At the DFT-LDA level, monolayer CdCl2 on monolayer ZrSe2 (parallel, AbC BcA stacking) (stacking listed bottom to top, anions in uppercase, layers strained to a common in-plane lattice constant) (remark: not checked against measurements) shows a valence band edge Ev relative to the vacuum above the top surface of -5.658 eV and a conduction band minimum relative to the top vacuum level of -5.373 eV.

According to HSE06 on r2SCAN+rVV10 geometries, an α-In2Se3-type monolayer of AlGaSe2Te (Se-Al-Te-Ga-Se from the bottom) (relaxed from a polar start, fourfold metal below and sixfold above) (remark: not checked against measurements; the polar form is unstable; another form is lower than the polar one) has a Γ-point valence band edge referenced to the upper vacuum level of -5.486 eV and a conduction band minimum at M relative to the top vacuum level of -5.010 eV.

At the HSE06 on r2SCAN+rVV10 geometries level, an antiparallel-stacked CdBr2 bilayer in the AbC AcB configuration (stacking notation starts at the bottom, capitals mark anions) (remark: not checked against measurements) shows a Γ-point valence band edge referenced to the upper vacuum level of -7.990 eV, a share of the VBM partial charge density in layer 1 from the bottom of 47 %, a share of the VBM partial charge density in layer 2 from the bottom of 53 %, an energy of the conduction band bottom at the zone centre with the top-side vacuum level set to zero of -3.683 eV, a share of the CBM partial charge density in layer 1 from the bottom of 51 % and a share of the CBM partial charge density in layer 2 from the bottom of 49 %.

According to rev-vdW-DF2 with spin-orbit coupling, a bilayer of WSiGeN4 (N-Si-N-W-N-Ge-N from the bottom) on MoSi2N4 in AbBcBbA CaAbAaC stacking (stacking listed bottom to top, anions in uppercase, layers strained to a common in-plane lattice constant) (remark: not checked against measurements) has an E_VBM − E_vac (top-side vacuum, k at 0.03 of Γ→K) of -5.857 eV, a share of the VBM partial charge density in layer 1 from the bottom of 2 %, a share of the VBM partial charge density in layer 2 from the bottom of 98 %, an E_CBM at K w.r.t. the vacuum above the top surface of -4.649 eV, a share of the CBM partial charge density in layer 1 from the bottom of 100 % and a share of the CBM partial charge density in layer 2 from the bottom of 0.00 %.

According to HSE06 on r2SCAN+rVV10 geometries, a bilayer of GaSe-type Ga2SSe (S-Ga-Ga-Se from the bottom) on GaS in AbbA CbbC stacking (stacking listed bottom to top, anions in uppercase, layers strained to a common in-plane lattice constant) (remark: not checked against measurements) has an E_VBM − E_vac (top-side vacuum, k at 0.14 of Γ→K) of -6.211 eV, a share of the VBM partial charge density in layer 1 from the bottom of 51 %, a share of the VBM partial charge density in layer 2 from the bottom of 49 %, a conduction band minimum at M relative to the top vacuum level of -3.428 eV, a share of the CBM partial charge density in layer 1 from the bottom of 74 % and a share of the CBM partial charge density in layer 2 from the bottom of 26 %.

According to optB86b-vdW, a bilayer of α-In2Se3-type Al2Se3 (fourfold side up) on α-In2Se3-type Al2Se3 (fourfold side down) in AbBcA BcAaB stacking (stacking notation starts at the bottom, capitals mark anions) (remark: not checked against measurements) has a valence band edge Ev relative to the vacuum above the top surface of -4.812 eV and a conduction band minimum relative to the top vacuum level of -3.227 eV.

At the r2SCAN+rVV10 level, a bilayer of MoSSe (Se-Mo-S from the bottom) on MoSSe (S-Mo-Se from the bottom) in AbA BcB stacking (at -4% biaxial strain, sites lettered from the bottom, anions in capitals) (remark: not checked against measurements) shows an Ev(K) vs. top-surface vacuum level of -6.128 eV, a share of the VBM partial charge density in layer 1 from the bottom of 0.00 %, a share of the VBM partial charge density in layer 2 from the bottom of 100 %, a conduction-band minimum (CBM) located 0.56 of the way from Γ to K, measured from the upper-surface vacuum level of -4.657 eV, a share of the CBM partial charge density in layer 1 from the bottom of 54 % and a share of the CBM partial charge density in layer 2 from the bottom of 46 %.

According to optB86b-vdW, bilayer In2S3 in the α-In2Se3 structure with oppositely polarized layers (octahedral sides inward, AbBcA BaCcB stacking) (strain: -2% biaxial, stacking order: bottom → top, anions: uppercase) (remark: not checked against measurements; a layer's own planes slip at some shifts, so it may keep its form only by symmetry) has a valence band edge Ev relative to the vacuum above the top surface of -5.532 eV and a conduction band minimum relative to the top vacuum level of -4.496 eV.

At the rev-vdW-DF2 level, AbC AcB-stacked antiparallel bilayer PbCl2 of CdI2 type (stacking notation starts at the bottom, capitals mark anions) (remark: not checked against measurements) shows a valence band edge Ev relative to the vacuum above the top surface of -7.509 eV and a conduction band minimum relative to the top vacuum level of -4.577 eV.

According to rev-vdW-DF2 with spin-orbit coupling, a bilayer of GaSe-type GaInTe2 (Te-Ga-In-Te from the bottom) in AbbA CbbC stacking (stacking notation starts at the bottom, capitals mark anions) (remark: not checked against measurements) has an E_VBM − E_vac (top-side vacuum, k at 0.12 of Γ→K) of -5.094 eV, a share of the VBM partial charge density in layer 1 from the bottom of 40 %, a share of the VBM partial charge density in layer 2 from the bottom of 60 %, an energy of the conduction band bottom at the zone centre with the top-side vacuum level set to zero of -4.454 eV, a share of the CBM partial charge density in layer 1 from the bottom of 51 % and a share of the CBM partial charge density in layer 2 from the bottom of 49 %.

At the rev-vdW-DF2 level, a bilayer of GaSe-type Ga2SeTe (Te-Ga-Ga-Se from the bottom) on SnSe2 in AbC BccB stacking (sites lettered from the bottom, anions in capitals, strained to a common lattice) (remark: not checked against measurements; rough, as the gap is nearly or fully closed) shows a valence band edge Ev relative to the vacuum above the top surface of -5.431 eV and a conduction band minimum relative to the top vacuum level of -5.462 eV.

At the optB86b-vdW level, an antiparallel-oriented AlSe bilayer (GaSe-type), AbbA-BaaB (stacking notation starts at the bottom, capitals mark anions) (remark: not checked against measurements) shows a valence band edge Ev relative to the vacuum above the top surface of -5.765 eV and a conduction band minimum relative to the top vacuum level of -4.119 eV.

At the r2SCAN+rVV10 level, a bilayer of BiTeCl (Te-Bi-Cl from the bottom) on BiTeCl (Cl-Bi-Te from the bottom) in AcB AcB stacking (stacking notation starts at the bottom, capitals mark anions) (remark: not checked against measurements) shows a Γ-point valence band edge referenced to the upper vacuum level of -6.592 eV, a share of the VBM partial charge density in layer 1 from the bottom of 50 %, a share of the VBM partial charge density in layer 2 from the bottom of 50 %, an energy of the conduction band bottom at the zone centre with the top-side vacuum level set to zero of -5.034 eV, a share of the CBM partial charge density in layer 1 from the bottom of 50 % and a share of the CBM partial charge density in layer 2 from the bottom of 50 %.

According to optB86b-vdW, a parallel bilayer of Bi2Se3 in AbCaB CaBcA stacking (stacking notation starts at the bottom, capitals mark anions) (remark: not checked against measurements) has a valence band edge Ev relative to the vacuum above the top surface of -5.740 eV and a conduction band minimum relative to the top vacuum level of -5.206 eV.

According to r2SCAN+rVV10, monolayer MgBr2 on monolayer HfSe2 (parallel, AbC BcA stacking) (stacking listed bottom to top, anions in uppercase, layers strained to a common in-plane lattice constant) (remark: not checked against measurements) has a Γ-point valence band edge referenced to the upper vacuum level of -5.900 eV, a share of the VBM partial charge density in layer 1 from the bottom of 100 %, a share of the VBM partial charge density in layer 2 from the bottom of 0.00 %, a conduction band minimum at M relative to the top vacuum level of -4.880 eV, a share of the CBM partial charge density in layer 1 from the bottom of 100 % and a share of the CBM partial charge density in layer 2 from the bottom of 0.00 %.

According to DFT-LDA, a single layer of Ga2Te3 adopting an α-In2Se3-type lattice (relaxed from a polar start, tetrahedral metal below and octahedral metal above) (remark: not checked against measurements; rough, as the gap is nearly or fully closed; the polar form is unstable; another form is lower than the polar one) has a valence band edge Ev relative to the vacuum above the top surface of -5.225 eV and a conduction band minimum relative to the top vacuum level of -5.143 eV.